Computed values

DFT (r2SCAN) gives willemite-II silicon nitride (remark: doubtful: it includes the strain energy of another functional's geometry) a structural energy difference relative to the P63/m form of 97.56 meV/atom.